{"formula": "white tin (Sn)", "case": "(112) surface", "xc": "DFT-r2SCAN", "surface energy [J/m²]": 0.46, "experiment": "Sn (I41/amd): mean surface energy = 0.68 J/m² (solid at melting point)"}
{"formula": "(111)-oriented CaRh2B2 surface", "sg": "Fddd", "xc": "DFT-r2SCAN", "surface energy [J/m²]": 1.45}
{"formula": "(10-10)-oriented Ba4RhPt3 surface", "sg": "P-3m1", "xc": "DFT-r2SCAN", "surface energy [J/m²]": 0.60}
{"formula": "(100)-oriented AlTaO4 surface", "sg": "I41md", "xc": "r2SCAN+rVV10", "surface energy [J/m²]": 1.29}
{"formula": "Bi2Pd2Pt7Te6", "sg": "Cm", "case": "(001) surface", "xc": "r2SCAN+rVV10", "surface energy [J/m²]": 0.57}
{"formula": "(331)-oriented La3In surface", "sg": "Fm-3m", "xc": "DFT-PBE", "remark": "perhaps lowered by a distortion", "surface energy [J/m²]": 0.65}
{"formula": "(10-12)-oriented YZnGa surface", "sg": "P63/mmc", "xc": "r2SCAN+rVV10", "surface energy [J/m²]": 1.31}
{"formula": "(101)-oriented LaPd2Ga surface", "sg": "Pnma", "xc": "DFT-r2SCAN", "surface energy [J/m²]": 1.04}
{"formula": "(10-12)-oriented La3CuGeSe7 surface", "sg": "P63", "xc": "DFT-r2SCAN", "remark": "may be polar", "surface energy [J/m²]": 0.60}
{"formula": "(221)-oriented CeTa3 surface", "sg": "Pm-3m", "xc": "DFT-PBE", "surface energy [J/m²]": 0.88}
{"formula": "Ta2B", "sg": "Cmcm", "case": "(021) surface", "xc": "DFT-r2SCAN", "surface energy [J/m²]": 3.39}
{"formula": "(001)-oriented Zr3Ni surface", "sg": "Cmcm", "case": "non-spin-polarized", "xc": "DFT-r2SCAN", "surface energy [J/m²]": 1.99}
{"formula": "(112)-oriented CaDySi surface", "sg": "Pnma", "xc": "DFT-r2SCAN", "surface energy [J/m²]": 0.86}
{"formula": "(10-14)-oriented Ga5Al(BO3)6 surface", "sg": "P-3", "xc": "DFT-r2SCAN", "surface energy [J/m²]": 0.90}
{"formula": "(0001)-oriented KLa3P2Te2 surface", "sg": "R-3m", "xc": "r2SCAN+rVV10", "surface energy [J/m²]": 0.54}
{"formula": "(111)-oriented Ho3Ir surface", "sg": "Pnma", "xc": "DFT-r2SCAN", "surface energy [J/m²]": 1.19}
{"formula": "(112)-oriented PrAlGe surface", "sg": "I41md", "xc": "DFT-r2SCAN", "surface energy [J/m²]": 0.98}
{"formula": "Lu4YON4", "sg": "I4/m", "case": "(110) surface", "xc": "DFT-PBE", "surface energy [J/m²]": 1.55}
{"formula": "B2 PdCu", "sg": "Pm-3m", "case": "(211) surface", "xc": "DFT-PBE", "surface energy [J/m²]": 1.57}
{"formula": "(331)-oriented rock-salt InSe surface", "xc": "DFT-r2SCAN", "surface energy [J/m²]": 0.15}
{"formula": "(010)-oriented W2NiB2 surface", "sg": "Immm", "case": "non-spin-polarized", "xc": "DFT-r2SCAN", "surface energy [J/m²]": 3.28}
{"formula": "(11-21)-oriented epsilon-W2C surface", "xc": "DFT-r2SCAN", "surface energy [J/m²]": 2.52}
{"formula": "(100)-oriented half-Heusler LuPdSb surface", "sg": "F-43m", "case": "alt. termination", "xc": "r2SCAN+rVV10", "remark": "may be polar", "surface energy [J/m²]": 1.46}
{"formula": "(111)-oriented L21 Ni2TaAl surface", "case": "non-spin-polarized", "xc": "DFT-r2SCAN", "surface energy [J/m²]": 2.31}